Computed values

Q: What does BLYP give for the V-phase AlSc2Si2 (100) surface (film thickness 9.8 Å) (remark: doubtful)?
A: The density of states within about 0.2 eV of the Fermi level is 0.632 states/eV per atom.

Q: What does LDA give for the (11-20) surface of Au2AgInSb in P3m1 (8.6 Å film)?
A: The density of states within about 0.2 eV of the Fermi level is 0.331 states/eV per atom.

Q: What does r²SCAN+rVV10 give for the NiTa8 (110) surface in I4/mmm (film thickness 13.5 Å)?
A: The density of states within about 0.2 eV of the Fermi level is 1.060 states/eV per atom.

Task: estimate the GAM result for Sr3Ga4 in Immm.
Answer: density of states within about 0.2 eV of the Fermi level 0.744 states/eV per atom

Q: What does SCAN+rVV10 give for MoV6 in R-3?
A: The density of states within about 0.2 eV of the Fermi level is 1.411 states/eV per atom.

Task: estimate the r²SCAN+rVV10 result for the CoNi4Pt4 (100) surface in I4/mmm (film thickness 15.8 Å).
Answer: density of states within about 0.2 eV of the Fermi level 0.933 states/eV per atom, spin polarisation near the Fermi level -61.67 % and largest spin moment on one atom 2.228 μB

Q: What does HSE06 give for the Mg4Sn3 (001) surface in Immm (film thickness 11.3 Å)?
A: The density of states within about 0.2 eV of the Fermi level is 0.362 states/eV per atom.

Q: What does r2SCAN give for a (100) slab of Sn2YZn (thickness ≈ 9 Å, Si substituted for the outermost Sn)?
A: The density of states within about 0.2 eV of the Fermi level is 0.389 states/eV per atom.

Task: estimate the rev-vdW-DF2 result for the O6Rh2W (001) surface in P42/mnm (film thickness 18.0 Å).
Answer: density of states within about 0.2 eV of the Fermi level 0.440 states/eV per atom

Task: estimate the HSE06 result for the IrY3 (010) surface in Pnma (film thickness 13.8 Å).
Answer: density of states within about 0.2 eV of the Fermi level 0.899 states/eV per atom

Task: estimate the HSE06 result for the AuCoHf2 (010) surface in P21/m (film thickness 6.2 Å).
Answer: density of states within about 0.2 eV of the Fermi level 0.595 states/eV per atom

Q: What does PBEsol give for CuIr in C2/m?
A: The density of states within about 0.2 eV of the Fermi level is 1.083 states/eV per atom.

Task: estimate the PBEsol result for the Pd2TaZn (110) surface in P4/mmm (film thickness 6.0 Å).
Answer: density of states within about 0.2 eV of the Fermi level 0.610 states/eV per atom

Task: estimate the HSE06 result for the Fe4MgRh5 (110) surface in P4/mmm (film thickness 6.3 Å).
Answer: density of states within about 0.2 eV of the Fermi level 0.323 states/eV per atom, spin polarisation near the Fermi level -41.77 % and largest spin moment on one atom 3.675 μB

Q: What does PBEsol give for the Au4CuGa (010) surface in Cmmm (film thickness 10.9 Å)?
A: The density of states within about 0.2 eV of the Fermi level is 0.350 states/eV per atom.

Q: What does PBEsol give for BaPd2Ga in R-3m?
A: The density of states within about 0.2 eV of the Fermi level is 0.471 states/eV per atom, the mean Fermi velocity is 5.099 10⁵ m/s, the shear modulus (Hill average) is 22.41 GPa, the Young's modulus (Hill average) is 59.74 GPa, the elastic constant C11 is 113.1 GPa and the elastic constant C12 is 52.58 GPa.

Task: estimate the r2SCAN result for IrPt in P4/nmm.
Answer: density of states within about 0.2 eV of the Fermi level 1.024 states/eV per atom and mean Fermi velocity 4.805 10⁵ m/s

Q: What does PBEsol give for the AlIn8 (100) surface in I4/mmm (film thickness 15.2 Å) (remark: doubtful)?
A: The density of states within about 0.2 eV of the Fermi level is 0.501 states/eV per atom.

Task: estimate the TM result for a (100) slab of Co2MoPt (thickness ≈ 7 Å, Ir substituted for the outermost Co).
Answer: density of states within about 0.2 eV of the Fermi level 0.932 states/eV per atom, spin polarisation near the Fermi level -16.43 % and largest spin moment on one atom 1.413 μB

Task: estimate the HSE06 result for the (001) surface of PtAu5Cu6 in Immm (17.7 Å film).
Answer: density of states within about 0.2 eV of the Fermi level 0.210 states/eV per atom

Q: What does optB88-vdW give for an atomically thin sheet of AlMnTe4 in P2/m (number of layers: 2) (remark: doubtful)?
A: The density of states within about 0.2 eV of the Fermi level is 0.443 states/eV per atom.

Task: estimate the HSE06 result for the PtRuScSn (100) surface in I-4m2 (film thickness 8.6 Å).
Answer: density of states within about 0.2 eV of the Fermi level 0.318 states/eV per atom

Q: What does rVV10 give for LaGeI in P-3m1?
A: The density of states within about 0.2 eV of the Fermi level is 0.371 states/eV per atom.

Q: What does r²SCAN+SOC give for the NaCl-type SY (001) surface (film thickness 10.9 Å)?
A: The density of states within about 0.2 eV of the Fermi level is 0.491 states/eV per atom.

Task: estimate the HSEsol result for the Al8Mo3 (100) surface in C2/m (film thickness 4.5 Å).
Answer: density of states within about 0.2 eV of the Fermi level 0.439 states/eV per atom

Q: What does PBEsol give for the S4V3 (010) surface in C2/m (film thickness 7.9 Å) (remark: not the ground state)?
A: The density of states within about 0.2 eV of the Fermi level is 0.785 states/eV per atom, the spin polarisation near the Fermi level is 36.13 % and the largest spin moment on one atom is 1.530 μB.

Task: estimate the PBEsol result for CoMnRhZn in F-43m.
Answer: density of states within about 0.2 eV of the Fermi level 0.984 states/eV per atom, mean Fermi velocity 1.719 10⁵ m/s, spin polarisation near the Fermi level 72.43 %, shear modulus (Hill average) 64.92 GPa, Young's modulus (Hill average) 176.6 GPa and elastic constant C11 235.2 GPa

Q: What does HSEsol+SOC give for the Au2MgScSi2 (11-20) surface in P-6m2 (film thickness 4.2 Å)?
A: The density of states within about 0.2 eV of the Fermi level is 0.502 states/eV per atom.

Q: What does PBEsol give for a (11-20) slab of In3Te2 (thickness ≈ 9 Å)?
A: The density of states within about 0.2 eV of the Fermi level is 0.386 states/eV per atom.

Task: estimate the mBEEF result for the Ga2La5 (001) surface in C2/c (film thickness 4.3 Å).
Answer: density of states within about 0.2 eV of the Fermi level 1.144 states/eV per atom

Task: estimate the r²SCAN+rVV10 result for the ScZn6Zr2 (10-10) surface in P6/mmm (film thickness 19.2 Å).
Answer: density of states within about 0.2 eV of the Fermi level 0.819 states/eV per atom

Q: What does PBEsol give for the (010) surface of Au5Zn2Al2 in C2/m (6.5 Å film)?
A: The density of states within about 0.2 eV of the Fermi level is 0.332 states/eV per atom.